Computed values

Q: What does ωB97X-D3(BJ) give for gaseous InH3(NMe3) (name: trihydrido(trimethylamine)indium)?
A: The ZPE correction is 3.866 eV.

Q: What does ωB97X-D3(BJ) give for gaseous CoS⁺ (quintet, cation of: cobalt monosulfide)?
A: The ZPE correction is 0.027 eV and the harmonic wavenumber (ωe) is 428 cm-1.